Crystal	Case	Functional	Remark	Result
wurtzite GaN doped with 16.7% B on the cation sites	(0001) film, ε_xx = ε_yy = 0%, single SQS cell (Ga40B8N48), single ferroelectric domain	DFT (r2SCAN)	not checked against measurements	piezoelectric constant e31 -0.37 C/m²; piezoelectric constant e15 -0.18 C/m²; e31,f -0.38 C/m²
wz-AlN:Ca,Si with 16.7% Ca and 16.7% Si as percentages of all cation sites	zero stress, one Al32Ca8Si8N48 special quasirandom structure (SQS), single-domain	r²SCAN+rVV10	not checked against measurements	piezoelectric constant e31 -0.58 C/m²; piezoelectric constant e15 -0.36 C/m²; e31,f -0.94 C/m²
Pca2₁ ZrO2 with 3.12% Ba on cation sites, compensated by vacancies on 1.56% of O sites	film orientation (001), biaxial strain -2%, alloy model: one Zr31BaO63 SQS, domain state: single, tensor axes: 1 = long axis, 3 = P direction from the fluorite reference	r²SCAN+rVV10	not checked against measurements	piezoelectric constant e31 -0.88 C/m²; piezoelectric constant e32 -2.12 C/m²; piezoelectric constant e15 -0.08 C/m²; piezoelectric constant e24 0.74 C/m²
polar orthorhombic (Pca21) Hf0.5Zr0.5O2 with Al on 12.5% of the cation sites and Ta on 12.5% of the cation sites	stress-free, one quasi-random Hf12Zr12Al4Ta4O64 cell, single domain, axis 1 the long one and 3 along the polarization as counted from fluorite	DFT (PBEsol)	not checked against measurements	piezoelectric constant e31 -3.55 C/m²; piezoelectric constant e32 -2.19 C/m²; piezoelectric constant e15 -0.50 C/m²; piezoelectric constant e24 0.44 C/m²
Pca2₁ Hf0.5Zr0.5O2 with 6.25% Ga on cation sites, compensated by vacancies on 1.56% of O sites	film orientation (001), biaxial strain -3%, alloy model: one Hf15Zr15Ga2O63 SQS, domain state: single, tensor axes: 1 = long axis, 3 = P direction from the fluorite reference	DFT (PBEsol)	not checked against measurements	piezoelectric constant e31 0.17 C/m²; piezoelectric constant e32 -1.78 C/m²; piezoelectric constant e15 0.16 C/m²; piezoelectric constant e24 1.08 C/m²
Pca2₁ ZrO2 with 3.12% Zn on cation sites, compensated by vacancies on 1.56% of O sites	film orientation (001), biaxial strain -2%, alloy model: one Zr31ZnO63 SQS, domain state: single, tensor axes: 1 = long axis, 3 = P direction from the fluorite reference	DFT-LDA	not checked against measurements	piezoelectric constant e31 -0.52 C/m²; piezoelectric constant e32 -2.20 C/m²; piezoelectric constant e15 0.00 C/m²; piezoelectric constant e24 0.89 C/m²
Pca2₁ Hf0.5Zr0.5O2 with 12.5% Sc on cation sites, compensated by vacancies on 3.12% of O sites	0 GPa, Hf14Zr14Sc4O62 quasirandom supercell, single configuration, single domain, 1-axis on the long axis, 3-axis on the polarization vector as defined from cubic fluorite	hybrid DFT (HSE06)	not checked against measurements	piezoelectric constant e31 -0.39 C/m²; piezoelectric constant e32 -1.18 C/m²; piezoelectric constant e15 -0.04 C/m²; piezoelectric constant e24 0.62 C/m²
wurtzite GaN with B on 16.7% of the cation sites	stress-free, one quasi-random Ga40B8N48 cell, single domain	DFT (r2SCAN)	not checked against measurements	piezoelectric constant e31 -0.37 C/m²; piezoelectric constant e15 -0.18 C/m²; e31,f -0.38 C/m²